First-principles data

Crystal; System; Theory; Remark; C_Q(²H) [MHz]; Quadrupolar asymmetry
amorphous InGaZnO₄ cooled from the melt at 270 K/ps; "H atom (neighbours In at 1.92 Å (which has 4 O), In at 2.06 Å (4 O); nearest O at 2.62 and 2.74 Å) at an O vacancy holding one H (charge +1; as H on metal; the missing O was bonded to 2 In and 2 Zn; nearest metals In at 1.9 Å, In at 2.4 Å, Zn at 2.8 Å, Zn at 2.8 Å and Zn at 3.0 Å)"; DFT (r2SCAN); "such values missed their lab check, which had only other elements; a learned potential made the glass"; 0.030; 0.80